Computed values

Task: estimate the DD-PBE0 on HSE06 geometries result for the Cu–vacancy complex (Cu<sub>Zn</sub>–V<sub>Zn</sub>) in wurtzite zinc oxide (P6<sub>3</sub>mc, no. 186) (charge +1, spin 2, about C1 symmetry, nucleus: Zn with 4 O at 1.94 to 2.01 Å, 4.55 Å from the atom with the most spin) (remark: the ground state is unsure; sensitive to the k-mesh).
Answer: quadrupole coupling eQVzz/h of ⁶⁷Zn 17.1 MHz and net spin on the atom (in its Voronoi cell) 0.007 electrons

Q: What does PBEsol on HSE06 geometries give for Zn on Ga's site in InGaZnO4 (P2/m) (Ga and Zn ordered in rows, charge +1, spin 1, about Cs symmetry, nucleus: Zn with 5 O at 1.93 to 2.18 Å, part of the defect, 2.07 Å from the atom with the most spin) (remark: the sign means little, as η is near 1)?
A: The quadrupole coupling eQVzz/h of ⁶⁷Zn is -12.3 MHz.